First-principles data

| formula | symmetry | case | method | remark | substitution energy [eV] |
|---|---|---|---|---|---|
| AlBN2 | P3m1, no. 156 | Mg_Al, 1 in 9 | DFT (LDA) | doubtful: it includes the strain energy of another functional's geometry | 3.56 |
| HfSnSSe3 | P3m1, no. 156 | Cl_S, 1 in 4 | r2SCAN+rVV10 | doubtful: it includes the strain energy of another functional's geometry | -0.27 |